CaMgSc2Zn4 [R-3m] by PBEsol → atomic volume 19 Å³/atom
trigonal Ti3Pt2NiGe3 [P3m1], neutral Ge vacancy (V(Ge)) (next to 4 Pt), 36-atom cell, chemical potentials of the pure elements by r²SCAN+rVV10+SOC → defect formation energy 4.2 eV